Computed values

SiC in P42/mnm, -3% uniaxial strain along [100], other dimensions held by TASK → calculated lowest direct band-gap energy E_dir 3.549 eV; vs expt.: unstrained SiC (3C, F-43m): smallest direct gap 6.0 eV (298 K)
SnGeSi in C2/m, no. 12 by vdW-DF-cx (remark: doubtful: it includes the strain energy of another functional's geometry) → E_form 0.08 eV per atom